Computed values

m-phase ZrO2 (P21/c) with a tin content of 12.5% of all cations, σ = 0, single SQS configuration, Zr28Sn4O64 by DFT (LDA) (remark: not checked against measurements) => average high-frequency dielectric constant ε∞ 5.25
tetragonal (P42/nmc) ZrO2 with Si on 6.25% of the cation sites, clamped to the polar phase's (111) plane at 0% biaxial strain, in its own lowest orientation, one quasi-random Zr30Si2O64 cell by DFT (LDA) (remark: not checked against measurements) => average high-frequency dielectric constant ε∞ 5.44
(Sc, Ta) co-doped monoclinic Hf0.5Zr0.5O2 (P21/c) with 6.25% Sc and 6.25% Ta on the cation sites, σ = 0, single SQS configuration, Hf14Zr14Sc2Ta2O64 by hybrid DFT (HSE06) (remark: not checked against measurements) => average high-frequency dielectric constant ε∞ 4.42
monoclinic (P21/c) HfO2 with Ba on 9.38% of the cation sites and compensating vacancies on 4.69% of the O sites, stress-free, one quasi-random Hf29Ba3O61 cell by DFT (LDA) (remark: not checked against measurements) => average high-frequency dielectric constant ε∞ 4.93
polar orthorhombic (Pca21) ZrO2 with Tm on 18.8% of the cation sites and compensating vacancies on 4.69% of the O sites, stress-free, one quasi-random Zr26Tm6O61 cell by hybrid DFT (HSE06) (remark: not checked against measurements; the polar phase is strongly distorted) => average high-frequency dielectric constant ε∞ 4.47
tetragonal (P42/nmc) ZrO2 with Ce on 12.5% of the cation sites, clamped to the polar phase's (111) plane at +2% biaxial strain, in its own lowest orientation, one quasi-random Zr28Ce4O64 cell by DFT-PBEsol (remark: not checked against measurements; the tetragonal cell is distorted, and is tetragonal only on average) => average high-frequency dielectric constant ε∞ 5.79
polar orthorhombic (Pca21) Hf0.5Zr0.5O2 with N on 1.56% of the anion sites and F on 1.56% of the anion sites, σ = 0, single SQS configuration, Hf16Zr16O62NF by DFT (LDA) (remark: not checked against measurements) => average high-frequency dielectric constant ε∞ 5.35
12.5 cat.% Si-doped tetragonal HfO2 (P42/nmc), dopants filling adjacent cation planes in turn normal to the polar-phase c axis, Hf28Si4O64 cell at its equilibrium lattice parameters by r2SCAN+rVV10 (remark: not checked against measurements; the tetragonal cell is distorted, and is tetragonal only on average) => average high-frequency dielectric constant ε∞ 4.55
tetragonal P42/nmc ZrO2 with Y substituting 6.25% of the cation sites and charge-compensating vacancies on 1.56% of the O sites, epitaxial constraint: polar phase (111), biaxial strain +2%, orientation of lowest energy for this phase, 1 SQS, Zr30Y2O63 by DFT (LDA) (remark: not checked against measurements) => average high-frequency dielectric constant ε∞ 5.44
(Al, V) co-doped monoclinic HfO2 (P21/c) with 6.25% Al and 6.25% V on the cation sites, σ = 0, single SQS configuration, Hf28Al2V2O64 by DFT (LDA) (remark: not checked against measurements) => average high-frequency dielectric constant ε∞ 5.32
Ce-substituted HfO2 with the tetragonal P42/nmc structure and an Ce cation fraction of 12.5%, epitaxial constraint: polar phase (111), biaxial strain 0%, orientation of lowest energy for this phase, 1 SQS, Hf28Ce4O64 by DFT-PBEsol (remark: not checked against measurements; the tetragonal cell is distorted, and is tetragonal only on average) => average high-frequency dielectric constant ε∞ 5.56
tetragonal P42/nmc HfO2 with Gd substituting 6.25% of the cation sites and charge-compensating vacancies on 1.56% of the O sites, epitaxial constraint: polar phase (001), biaxial strain +1%, orientation of lowest energy for this phase, 1 SQS, Hf30Gd2O63 by DFT (LDA) (remark: not checked against measurements; the tetragonal cell is distorted, and is tetragonal only on average) => average high-frequency dielectric constant ε∞ 4.88
tetragonal (P42/nmc) Hf0.5Zr0.5O2 with Ce on 6.25% of the cation sites, clamped to the polar phase's (001) plane at -1% biaxial strain, in its own lowest orientation, one quasi-random Hf15Zr15Ce2O64 cell by DFT (LDA) (remark: not checked against measurements) => average high-frequency dielectric constant ε∞ 5.57
Sn-doped t-ZrO2 (P42/nmc) with 6.25% cation substitution and 3.12% of O sites vacant, the vacancies left uncompensated, σ = 0, single SQS configuration, Zr30Sn2O62 by DFT-PBEsol (remark: not checked against measurements) => average high-frequency dielectric constant ε∞ 5.76
HfO2 (monoclinic, P21/c) with an overall Al cation-site occupancy of 12.5%, a compensating O-site vacancy fraction of 3.12% and dopants filling in sequence consecutive cation planes parallel to the polar phase's ac plane, Hf28Al4O62 cell at its equilibrium lattice parameters by r2SCAN+rVV10 (remark: not checked against measurements) => average high-frequency dielectric constant ε∞ 4.34
tetragonal (P42/nmc) Hf0.5Zr0.5O2 with Tb on 12.5% of the cation sites and compensating vacancies on 3.12% of the O sites, stress-free, one quasi-random Hf14Zr14Tb4O62 cell by hybrid DFT (HSE06) (remark: not checked against measurements; the tetragonal cell is distorted, and is tetragonal only on average; nearer to cubic than to tetragonal) => average high-frequency dielectric constant ε∞ 4.49